trigonal ordered In0.5Al0.5As0.75Sb0.25 (P3m1, #156), substitutional bismuth on the antimony site (BiSb), 1 out of 4 / r2SCAN / substitution energy 0.61 eV
A15 Mo3Si (Pm-3n), Fe substituting for Si, 1 in 8 / r2SCAN / substitution energy 1.63 eV
tetragonal RuNb2B2 (P4/mnc, #128), substitutional gallium on the boron site (GaB), 1 out of 16 / PBEsol / substitution energy 1.99 eV
tetragonal Cu3AsSe4 (I-42m, #121), substitutional phosphorus on the copper site (PCu) (site 2 of 2), 1 out of 12 / MACE-MPA-0 (machine-learned potential) / substitution energy 1.07 eV